Simulation summary

compound & symmetry & case & method & remark & result \\
\hline
tetragonal InGaS$_2$ & P4/mmm & - & r2SCAN & doubtful & mean Fermi velocity 8.385 10⁵ m/s \\
orthorhombic ZrMoP$_2$ & Imm2 & under uniaxial strain of +1% in the [001] direction & PBE+rVV10L & - & volume 16 Å³/atom \\
NaLaPb2O6 & I-42m & - & MACE-MPA-0 (machine-learned potential) & without LO-TO splitting & top optical phonon 635 cm-1 \\
RuZrTiN3 & P3m1 & - & r2SCAN & - & computed band gap 0.0 eV \\
SnBi$_2$Te$_4$ & - & freestanding sheet, at the lattice parameters of GeBi$_2$Te$_4$ & PBEsol & - & mean distance to the nearest neighbour 3.058 Å; height between the outermost atoms 11.37 Å; mean distance from the Sn site to its 6 nearest neighbours 3.106 Å \\
monoclinic NbV$_3$Si$_3$Ge & Pm & - & PET-OMat-S (machine-learned potential) & - & volume 14 Å³/atom \\
trigonal GaAlNAs & P3m1 & under uniaxial strain of +4.5% in the [1-100] direction, other dimensions fixed & PET-OMat-S (machine-learned potential) & - & energy relative to the unstrained cell 12.17 meV/atom; uniaxial stress, positive in tension 4.460 GPa \\
Au3Li & Pm-3m & - & PBEsol & - & Poisson's ratio (Hill average) 0.376; longitudinal speed of sound in a polycrystal 3.364 km/s; transverse speed of sound in a polycrystal 1.498 km/s; elastic Debye temperature 199.2 K \\